Computed values

removal of one hydrogen atom from an isolated InH2F molecule to leave InHF
functional: PBE0-D3(BJ)//ωB97X-D3(BJ)
remark: not checked against measurements
bond dissociation energy at 0 K: 2.79 eV

removal of one oxygen atom from an isolated RuO2I molecule to leave RuOI
functional: PBE0-D3(BJ)//ωB97X-D3(BJ)
remark: not checked against measurements; a ground state's spin is unsure
bond dissociation energy at 0 K: 4.76 eV

removal of one hydrogen atom from an isolated GaH2(OH) molecule to leave GaH(OH)
functional: B2GP-PLYP-D3(BJ)//ωB97X-D3(BJ)
remark: not checked against measurements
bond dissociation energy at 0 K: 3.28 eV

removal of one bromine atom from an isolated RuClBr3 molecule to leave RuClBr2
functional: r²SCAN-D4//ωB97X-D3(BJ)
remark: not checked against measurements
bond dissociation energy at 0 K: 2.20 eV

reaction Te(NCO)2(g) → Te(NCO)(g) + NCO(g)
functional: CCSD(T)//ωB97X-D3(BJ)
remark: not checked against measurements
bond dissociation energy at 0 K: 2.54 eV

removal of one hydrogen atom from an isolated WH4 molecule to leave WH3
functional: r²SCAN-D4//ωB97X-D3(BJ)
remark: not checked against measurements
bond dissociation energy at 0 K: 2.94 eV

reaction BCl3(AsH3)(g) → BCl3(g) + AsH3(g)
functional: B2GP-PLYP-D3(BJ)//ωB97X-D3(BJ)
remark: not checked against measurements
bond dissociation energy at 0 K: 0.01 eV

gas-phase dissociation SiH3(OSiMe3) → SiH3 + OSiMe3
functional: ωB97M-V//ωB97X-D3(BJ)
remark: not checked against measurements
bond dissociation energy at 0 K: 5.50 eV

gas-phase dissociation ZrCl3(SMe) → ZrCl3 + SMe
functional: B2GP-PLYP-D3(BJ)//ωB97X-D3(BJ)
remark: not checked against measurements
bond dissociation energy at 0 K: 3.68 eV

gas-phase dissociation WCl5(OiPr) → WCl5 + OiPr
functional: r²SCAN-D4//ωB97X-D3(BJ)
remark: not checked against measurements
bond dissociation energy at 0 K: 3.08 eV

gas-phase dissociation EtOH → OEt + H, parent molecule: ethanol
functional: ωB97M-V//ωB97X-D3(BJ)
remark: not checked against measurements; a structure keeps a stray imaginary mode
bond dissociation energy at 0 K: 4.32 eV

reaction Mo(CO)3(PF3)(g) → Mo(CO)2(PF3)(g) + CO(g)
functional: ωB97M-V//ωB97X-D3(BJ)
remark: not checked against measurements
bond dissociation energy at 0 K: 1.46 eV

the gas-phase dissociation SiH3Br → SiH2Br + H
functional: r²SCAN-D4//ωB97X-D3(BJ)
remark: not checked against measurements
bond dissociation energy at 0 K: 3.65 eV

gas-phase dissociation InMe2(NHtBu) → InMe(NHtBu) + CH3
functional: B2GP-PLYP-D3(BJ)//ωB97X-D3(BJ)
remark: not checked against measurements
bond dissociation energy at 0 K: 2.66 eV

the gas-phase dissociation TeOF2 → TeF2 + O
functional: CCSD(T)//ωB97X-D3(BJ)
remark: not checked against measurements
bond dissociation energy at 0 K: 4.44 eV

gas-phase dissociation GeMeI2 → GeMeI + I
functional: r²SCAN-D4//ωB97X-D3(BJ)
remark: not checked against measurements
bond dissociation energy at 0 K: 1.69 eV